Computed values

MGGAC predicts that triclinic SnGe4Si (#1) has a D(E) averaged from about 0.4 eV below to about 0.4 eV above EF of 0.006 states/eV per atom. DFT-PBEsol gives orthorhombic CoNi3B2 (#42) a D(E) averaged from about 0.4 eV below to about 0.4 eV above EF of 0.781 states/eV per atom, a spin polarisation in the vicinity of the Fermi level of -14.93 % and a maximum spin magnetic moment on a single atom of 0.538 Bohr magnetons. vdW-DF2 gives Sc3TaNb2C6 (C2/m) a D(E) averaged from about 0.4 eV below to about 0.4 eV above EF of 0.164 states/eV per atom. DFT-r2SCAN gives V(Zn)[0] in rhombohedral Mg5Zn (#155) (48-site supercell) (remark: doubtful) a D(E) averaged from about 0.4 eV below to about 0.4 eV above EF of 0.314 states/eV per atom. DFT-r2SCAN gives a vanadium-for-titanium substitution in tetragonal TiRh4Zn2Al (#123) (1 of 4 replaced) a D(E) averaged from about 0.4 eV below to about 0.4 eV above EF of 0.240 states/eV per atom. DFT-PBEsol predicts that a neutral Ge vacancy (site 1 of 5) in Ge5Si5C2 (P1) (48-atom cell) has a D(E) averaged from about 0.4 eV below to about 0.4 eV above EF of 0.184 states/eV per atom. MS-PBEl predicts that P substituting for N (site 2 of 3) in Nb6CN5 (P-6m2) (1 in 20) has a D(E) averaged from about 0.4 eV below to about 0.4 eV above EF of 0.296 states/eV per atom. DFT-PBEsol gives Ni(Pd) in cubic Pd6Cu2B (#225) (1 of 24 replaced) (remark: doubtful) a D(E) averaged from about 0.4 eV below to about 0.4 eV above EF of 0.693 states/eV per atom.